Computed values

Within SevenNet-l3i5 (machine-learned potential), AuMnS2 [R-3m] is found to have an elastic constant C44 of 23.36 GPa, a Poisson's ratio (Hill average) of 0.364, a longitudinal speed of sound in a polycrystal of 4.515 km/s, a transverse speed of sound in a polycrystal of 2.090 km/s and an elastic Debye temperature of 268.2 K.
Within PET-OMat-S (machine-learned potential), NiNb₂Si₂ [P4/mbm] is found to have an elastic constant C44 of 144.7 GPa, a Poisson's ratio (Hill average) of 0.287, a longitudinal speed of sound in a polycrystal of 6.613 km/s, a transverse speed of sound in a polycrystal of 3.615 km/s and an elastic Debye temperature of 490.9 K.
Within DFT-PBEsol, ScSr₂O₄ [I4/mmm] is found to have an elastic constant C44 of 38.65 GPa, a Poisson's ratio (Hill average) of 0.297, a longitudinal speed of sound in a polycrystal of 6.221 km/s, a transverse speed of sound in a polycrystal of 3.340 km/s and an elastic Debye temperature of 453.5 K.
LiCdPTe4 [I-4] was studied in PET-OMat-S (machine-learned potential), where its elastic constant C44 equals 3.35 GPa, its Poisson's ratio (Hill average) equals 0.347, its longitudinal speed of sound in a polycrystal equals 2.225 km/s, its transverse speed of sound in a polycrystal equals 1.075 km/s and its elastic Debye temperature equals 109.6 K.
Within SevenNet-l3i5 (machine-learned potential), PbK₂F₂Cl₂ [I4/mmm] is found to have an elastic constant C44 of 5.98 GPa, a Poisson's ratio (Hill average) of 0.300, a longitudinal speed of sound in a polycrystal of 3.351 km/s, a transverse speed of sound in a polycrystal of 1.790 km/s and an elastic Debye temperature of 196.4 K.
Pb6CdSe7 [I4/mmm] was studied in PET-OMAD-S (machine-learned potential), where its elastic constant C44 equals 8.89 GPa, its Poisson's ratio (Hill average) equals 0.308, its longitudinal speed of sound in a polycrystal equals 3.041 km/s, its transverse speed of sound in a polycrystal equals 1.603 km/s and its elastic Debye temperature equals 176.5 K.
Cu₂Mg₂Sr₃As₄ [P3̄m1] was studied in PET-OMat-S+D3(BJ) (machine-learned potential), where its elastic constant C44 equals 42.12 GPa, its Poisson's ratio (Hill average) equals 0.204, its longitudinal speed of sound in a polycrystal equals 4.810 km/s, its transverse speed of sound in a polycrystal equals 2.932 km/s and its elastic Debye temperature equals 340.0 K.
Within PET-MAD-S 1.6 (machine-learned potential), AlInMgTe₄ [I4̄] is found to have an elastic constant C44 of 22.94 GPa, a Poisson's ratio (Hill average) of 0.262, a longitudinal speed of sound in a polycrystal of 3.131 km/s, a transverse speed of sound in a polycrystal of 1.779 km/s and an elastic Debye temperature of 180.6 K.
Al₂In₂Sb₃As [R3m] was studied in DFT-PBEsol, where its elastic constant C44 equals 22.21 GPa, its Poisson's ratio (Hill average) equals 0.290, its Vickers hardness (empirical estimate) equals 3.744 GPa, its longitudinal speed of sound in a polycrystal equals 4.109 km/s, its transverse speed of sound in a polycrystal equals 2.235 km/s and its elastic Debye temperature equals 238.2 K.
Within PET-OMAD-S (machine-learned potential), AlIn₃Sc₃N₇ [R3m] is found to have an elastic constant C44 of 93.67 GPa, a Poisson's ratio (Hill average) of 0.263, a longitudinal speed of sound in a polycrystal of 7.379 km/s, a transverse speed of sound in a polycrystal of 4.187 km/s and an elastic Debye temperature of 616.9 K.
Sn₂GePb₅ [P3m1] was studied in DFT-HSE06, where its elastic constant C44 equals 14.38 GPa, its Poisson's ratio (Hill average) equals 0.303, its longitudinal speed of sound in a polycrystal equals 2.736 km/s, its transverse speed of sound in a polycrystal equals 1.453 km/s and its elastic Debye temperature equals 144.5 K.
BeMgGe₂As₄ [I4̄] was studied in PET-OMAD-S (machine-learned potential), where its elastic constant C44 equals 39.93 GPa, its highest zone-centre vibration of the computed cell equals 486.0 cm⁻¹, its Poisson's ratio (Hill average) equals 0.286, its longitudinal speed of sound in a polycrystal equals 4.769 km/s, its transverse speed of sound in a polycrystal equals 2.612 km/s and its elastic Debye temperature equals 309.2 K.
Within PET-OMat-S (machine-learned potential), SrLaNi2N2 [P-4m2] is found to have an elastic constant C44 of 31.45 GPa, a Poisson's ratio (Hill average) of 0.326, a longitudinal speed of sound in a polycrystal of 5.032 km/s, a transverse speed of sound in a polycrystal of 2.558 km/s and an elastic Debye temperature of 333.1 K.
Cd₄SSe₂Te [R3m] was studied in PET-OMAD-S (machine-learned potential), where its elastic constant C44 equals 34.12 GPa, its Poisson's ratio (Hill average) equals 0.317, its longitudinal speed of sound in a polycrystal equals 3.804 km/s, its transverse speed of sound in a polycrystal equals 1.970 km/s and its elastic Debye temperature equals 231.7 K.
Within PET-OMAD-S (machine-learned potential), Ti₄MoC₅ [I4/m] is found to have an elastic constant C44 of 133.3 GPa, a Poisson's ratio (Hill average) of 0.252, a longitudinal speed of sound in a polycrystal of 9.115 km/s, a transverse speed of sound in a polycrystal of 5.246 km/s and an elastic Debye temperature of 808.1 K.
Within PET-OMat-S (machine-learned potential), GaLa₂Si₂Ge [P6̄m2] is found to have an elastic constant C44 of 52.55 GPa, a Poisson's ratio (Hill average) of 0.285, a longitudinal speed of sound in a polycrystal of 4.290 km/s, a transverse speed of sound in a polycrystal of 2.354 km/s and an elastic Debye temperature of 275.9 K.
SnSi₆C [P4̄2m] was studied in MACE-MPA-0 (machine-learned potential), where its elastic constant C44 equals 32.36 GPa, its Poisson's ratio (Hill average) equals 0.342, its Vickers hardness (empirical estimate) equals 3.944 GPa, its longitudinal speed of sound in a polycrystal equals 5.734 km/s, its transverse speed of sound in a polycrystal equals 2.809 km/s and its elastic Debye temperature equals 353.5 K.
Within MACE-MPA-0+D3(BJ) (machine-learned potential), ZnRbP [P6̄m2] is found to have an elastic constant C44 of 16.38 GPa, a Poisson's ratio (Hill average) of 0.243, a longitudinal speed of sound in a polycrystal of 4.288 km/s, a transverse speed of sound in a polycrystal of 2.500 km/s and an elastic Debye temperature of 278.5 K.
AlIn₃As₃Sb [R3m] was studied in DFT-PBEsol, where its elastic constant C44 equals 23.32 GPa, its Poisson's ratio (Hill average) equals 0.300, its Vickers hardness (empirical estimate) equals 3.784 GPa, its longitudinal speed of sound in a polycrystal equals 4.083 km/s, its transverse speed of sound in a polycrystal equals 2.184 km/s and its elastic Debye temperature equals 238.1 K.
Within HISS, InB₂P₂Sb [P3m1] is found to have an elastic constant C44 of 67.13 GPa, a Poisson's ratio (Hill average) of 0.214, a Vickers hardness (empirical estimate) of 11.26 GPa, a longitudinal speed of sound in a polycrystal of 6.427 km/s, a transverse speed of sound in a polycrystal of 3.876 km/s and an elastic Debye temperature of 488.2 K.
Within SevenNet-0 (machine-learned potential), Cd₂SrF₆ [P3̄1m] is found to have an elastic constant C44 of 28.97 GPa, a highest zone-centre vibration of the computed cell of 388.2 cm⁻¹, a Poisson's ratio (Hill average) of 0.355, a longitudinal speed of sound in a polycrystal of 4.310 km/s, a transverse speed of sound in a polycrystal of 2.046 km/s and an elastic Debye temperature of 264.8 K.
Ag₂BeGeS₄ [I4̄] was studied in PET-OMAD-S (machine-learned potential), where its elastic constant C44 equals 26.58 GPa, its Poisson's ratio (Hill average) equals 0.356, its longitudinal speed of sound in a polycrystal equals 4.718 km/s, its transverse speed of sound in a polycrystal equals 2.232 km/s and its elastic Debye temperature equals 279.2 K.
Within MACE-MPA-0 (machine-learned potential), LaTi2Al4 [I4/mmm] is found to have an elastic constant C44 of 45.65 GPa, a Poisson's ratio (Hill average) of 0.257, a longitudinal speed of sound in a polycrystal of 5.814 km/s, a transverse speed of sound in a polycrystal of 3.327 km/s and an elastic Debye temperature of 411.5 K.
VWTa₂P₄ [P6̄m2] was studied in SevenNet-l3i5 (machine-learned potential), where its elastic constant C44 equals 143.4 GPa, its Poisson's ratio (Hill average) equals 0.297, its longitudinal speed of sound in a polycrystal equals 6.087 km/s, its transverse speed of sound in a polycrystal equals 3.268 km/s and its elastic Debye temperature equals 438.2 K.